| crystal | space group | lab value | functional | remark | enthalpy of formation [eV atom⁻¹] |
|---|---|---|---|---|---|
| CrPt4 intermetallic | No. 87 | - | HSE06 | not the ground state | -0.2 |
| strontium gold silicide (Sr2Au3Si) | No. 25 | - | PET-OMAD-S (machine-learned potential) | - | -0.7 |
| ordered Ta0.5Nb0.5As | No. 44 | - | optPBE-vdW | - | -0.6 |
| Ti2Nb2SeS | Imma | - | SevenNet-l3i5 (machine-learned potential) | doubtful: it includes the strain energy of another functional's geometry | -0.7 |
| indium aluminum arsenide (In5AlAs6) | No. 146 | - | SevenNet-0 (machine-learned potential) | - | -0.3 |
| GaPO2S2 | No. 1 | - | HSE06 | - | -1.3 |
| Mg2LiNaB2N4 | No. 21 | - | BLYP | - | -1.0 |
| zirconium molybdenum selenide (ZrMo2Se8) | No. 164 | - | HSE06+D3(BJ) | - | -0.2 |
| tantalum boride (TaB2) | No. 194 | TaB2 (hexagonal, P6/mmm): formation enthalpy = -209.2 kJ/mol, or -0.7227 eV/atom (298 K) | PET-OMat-S (machine-learned potential) | - | -0.6 |
| ZnSbO2I | No. 11 | - | LDA | doubtful: it includes the strain energy of another functional's geometry | -1.3 |
| Zr4Pt4PbGeSn2 | No. 8 | - | PBEsol | - | -1.0 |
| AgCuSn intermetallic | No. 38 | - | SCAN+rVV10 | doubtful: it includes the strain energy of another functional's geometry | 0.2 |
| zirconium nickel silicide (ZrNiSi) | No. 62 | - | r2SCAN | - | -0.9 |
| BaAg2NbS4 | I222 | - | PBEsol | - | -0.9 |
| W2Ni6Mg3Zn intermetallic | No. 107 | - | MACE-MPA-0 (machine-learned potential) | - | -0.1 |
| AuCu2Zn intermetallic | No. 139 | - | r2SCAN+rVV10+SOC | - | -0.1 |